Computed values

| crystal | case | theory | remark | core-level Mo 3d5/2 binding energy (from the Fermi level, calibrated to one measured line) [eV] | core-level Mo 3d5/2 binding-energy shift (relative to the substrate's own line) [eV] | initial-state part of the Mo 3d5/2 shift (relative to the substrate's own line) [eV] | final-state (screening) part of the Mo 3d5/2 shift (relative to the substrate's own line) [eV] |
|---|---|---|---|---|---|---|---|
| pristine molybdenum (110) substrate | surface Mo atom (bonded to 10 Mo, and to 2 O of the adsorbate; 0.1 Å above the adsorbate-free surface's top heavy atom) beside reacted SO2 (split into 2 × O (on Mo) and S (on Mo)), adsorbed at an areal density of 0.89/nm² | r²SCAN ΔSCF on r²SCAN+rVV10 geometries | other products may be lower | 228.16 | 0.27 | 0.40 | -0.13 |